- fluorinated HfO2(-111) (monoclinic, rearranged, with F) following O → 2 F substitution at 3.1 sites/nm², lateral cell area of 1.31 nm²: r2SCAN+rVV10 (remark: a rebuilt layer, which a real surface needn't reach; from a provisional projection) mean F-Hf ICOHP (added F bonded to 2 Hf) -4.32 eV, mean F-Hf bond order ICOBI (added F bonded to 2 Hf) 0.44